Simulation summary

- Ca(OH)Cl (P6<sub>3</sub>mc), point defect V<sub>Cl</sub>: r²SCAN with HSE06 band edges (remark: further charges may be stable) emission width at 300 K (hole capture at charge 0) 0.67 eV
- ZnTiF<sub>6</sub> (R-3), point defect Zn<sub>Ti</sub>: r²SCAN with HSE06 band edges (remark: further charges may be stable) zero phonon line (electron capture at charge -1) 2.45 eV, relaxation energy (electron capture at charge -1) 1.12 eV, mean phonon energy (electron capture at charge -1) 67 meV, lower bound on the Huang Rhys factor (electron capture at charge -1) 16.8, classical barrier to nonradiative capture (electron capture at charge -1) 0.39 eV, emission peak if radiative (electron capture at charge -1) 1.32 eV